crystal & space group & system & method & remark & result \\
\hline
monoclinic rubidium chromium selenide Rb2CrSe3 (110) & C2/m, no. 12 & - & r2SCAN+rVV10 & perhaps lowered by a distortion & surface formation energy 0.26 J m⁻² \\
NaCrF6 & P-1 & (101) surface & r2SCAN+U+rVV10 & - & IP 8.65 eV \\
Rb17Na6InAl8F48 & R3m & - & DFT-r2SCAN & - & magnetization M 0.00 μB/atom \\
monoclinic Rb2MgZn2Si2H10 & C2/c, no. 15 & - & DD-RSH-CAM with spin-orbit coupling & - & calculated VBM–CBM gap 4.26 eV \\
rhombohedral PtAu3Al4 intermetallic & R3, no. 146 & - & DFT-r2SCAN & - & mass density 11.66 g/cm^3; signed distance to the hull of all other phases (positive above) 91 meV/atom; cohesive energy Ec 4.30 eV per atom; density of states at the Fermi level 0.23 per eV per atom \\
tetragonal Sc2GeSe (100) & I4_1/amd, no. 141 & - & DFT-r2SCAN & - & workfunction 4.07 eV \\
cubic perovskite RbMgF3 & - & - & DFT-r2SCAN & - & atomic volume 13.4 A^3/atom \\
monoclinic Mg6NbSb2N9 & C2/m, no. 12 & - & derived from HSE06, and from the study of doping limits (r2SCAN+rVV10, against HSE06's band edges) & - & doping-limit window width 0.53 eV \\
tetragonal Nb3Ir5 intermetallic & I4/mmm, no. 139 & - & DFT-r2SCAN & - & magnetization M 0.00 μB/atom \\
trigonal platinum boride Pt2B & P-3m1, no. 164 & - & vdW-DF-cx & - & E_form -0.14 eV per atom \\
monoclinic Fe2Pt3Al intermetallic & P2/m, no. 10 & (111) face & DFT-r2SCAN & - & workfunction 4.84 eV \\
trigonal platinum rhodium selenide Pt3Rh4Se13 & P-3, no. 147 & - & r2SCAN+rVV10 & - & atomic volume 20.1 A^3/atom \\
triclinic BiGe7O15F & P1, no. 1 & - & DFT-HSE06 & - & magnetization M 0.00 μB/atom \\
monoclinic In2SeS2 & Cc, no. 9 & - & r2SCAN+rVV10 & - & mass density 4.68 g/cm^3; signed distance to the hull of all other phases (positive above) 33 meV/atom \\
tetragonal Ba2Ir9Al9 intermetallic & P4/nmm, no. 129 & - & r2SCAN+rVV10 & - & shear modulus 55 GPa; Young's modulus (Y) 132 GPa \\
cubic cerium palladium sulfide CePd3S4 & Pm-3n, no. 223 & - & DFT-r2SCAN & - & E_form -1.10 eV per atom \\